Simulation summary

Formula & Space group & Method & Result \\
\hline
Rb$_5$IBr$_4$ & Immm & r2SCAN+rVV10 & hole mass (along a) 1.1 m_e; hole mass (along b) 10 m_e \\
K$_2$NaLuP$_2$ (potassium sodium lutetium phosphide) & Ibam & r2SCAN+rVV10 shifted to the HSE06 gap & refractive index at long wavelengths 2.31; electronic permittivity 5.35; refractive index at 589 nm 2.55; birefringence at long wavelengths 0.141; birefringence at 589 nm 0.211; onset of direct absorption at 1 per μm 2.78 eV \\